DFT results

## Ta4CdRh11 (space group Amm2, #38), close dopant pair
r²SCAN results
minimum Cd–Cd separation: 2.785 angstrom

## CdCu5As2S6Se2 (space group P1, #1), intermediate pair
r²SCAN results
minimum Cd–Cd separation: 5.457 angstrom

## V8CdIr7 (space group Fmmm, #69), close dopant pair
r²SCAN results
minimum Cd–Cd separation: 2.767 angstrom

## Zn25Cd2 (space group P1), middle pair
r²SCAN results
minimum Cd–Cd separation: 3.401 angstrom

## Ti4Si2CdSb5 (space group Amm2, #38), intermediate pair
r²SCAN results
minimum Cd–Cd separation: 3.828 angstrom

## CdIn7Se8 (space group P-6m2, #187), close dopant pair
r²SCAN+D3(BJ) results
minimum Cd–Cd separation: 4.636 angstrom

## CdPd8Te6 (space group Pm, #6), intermediate pair
r²SCAN results
minimum Cd–Cd separation: 3.901 angstrom

## Sr6Y3CdAg5 (space group Pmc2_1, #26), intermediate pair
r²SCAN results
minimum Cd–Cd separation: 4.541 angstrom

## CoPt3Ni2Al5Cd (space group C2/m, #12), close dopant pair
r²SCAN results
remark: not the ground state
minimum Cd–Cd separation: 2.796 angstrom